Computed values

* 4H-silicon carbide (P6₃mc), Ge–vacancy defect pair (Ge_Si–Va_C), on the hexagonal site of Si and the quasi-cubic site of C, magnetic moment 0 μB at charge 0 and 1 μB at charge -1, metastable configuration at charge -1: HSE06 (remark: such barriers missed their lab check, and real ones can be far lower) classical capture barrier from the configuration-coordinate curves (electron capture at charge 0) 0.00 eV, Marcus capture barrier (electron capture at charge 0) 0.00 eV, Marcus capture barrier (hole capture at charge -1) 2.17 eV
* gallium nitride, Be–vacancy defect pair (Be_Ga–Va_N), spin state with total moment 1 μB for defect charge +1 and 0 μB for defect charge 0: DD-r2SCAN (remark: one charge is never the lowest (negative U); such barriers missed their lab check, and real ones can be far lower) classical capture barrier from the configuration-coordinate curves (electron capture at charge +1) 0.63 eV, Marcus capture barrier (electron capture at charge +1) 0.63 eV, Marcus capture barrier (hole capture at charge 0) 0.01 eV
* bixbyite In2O3 (Ia-3), N on O's site next to a vacancy of O, net spin 1 μB at charge +2 and 0 μB at charge +1, in a metastable form at charge +1: HSE06 (remark: one charge is never the lowest (negative U); the host also self-traps holes; from an extrapolated curve; such barriers missed their lab check, and real ones can be far lower) classical capture barrier from the configuration-coordinate curves (hole capture at charge +1) 0.03 eV
* silicon, Al–O defect pair (Al_Si–Oᵢ), spin state with total moment 1 μB for defect charge 0 and 0 μB for defect charge -1: HISS (remark: one charge is never the lowest (negative U); from an extrapolated curve; such barriers missed their lab check, and real ones can be far lower) classical capture barrier from the configuration-coordinate curves (electron capture at charge 0) 0.42 eV, Marcus capture barrier (electron capture at charge 0) 0.49 eV, classical capture barrier from the configuration-coordinate curves (hole capture at charge -1) 0.01 eV, Marcus capture barrier (hole capture at charge -1) 0.00 eV